DFT results

N_O in the TiN(111)/m-HfO2(001)/TiN(111) stack (N = 6.3×10¹³ cm⁻², 1.1 Å from the electrode's outermost plane at interface 1, site with 2 Hf and 1 Ti bonds) was studied in HSE06 hybrid DFT (remark: one site in one model; the defect moves or rebonds away from this site; far spins add noise; not checked against measurements), where its formation energy at the electrode's Fermi level (against N2 molecules and O2 molecules) equals 2.70 eV.